Calculated properties

| compound | symmetry | method | formation energy from the elements [eV atom⁻¹] |
|---|---|---|---|
| Cd$_{5}$O$_{6}$Sr | C2/m, #12 | DFT-r2SCAN | -1.54 |